Calculated properties

crystal, symmetry, method, minimum principal piezoelectric strain coefficient for a field along the polar axis [pC/N], maximum thickness-shear electromechanical coupling coefficient k² [%], "largest transverse piezoelectric stress coefficient e31,f of a film clamped in plane [C/m2]", "(e31,f²/ε)_max [GPa]"
phosphonitrilic chloride, "Pna21, no. 33", r²SCAN+rVV10, -1.0, 1.0, 0.04, 0.0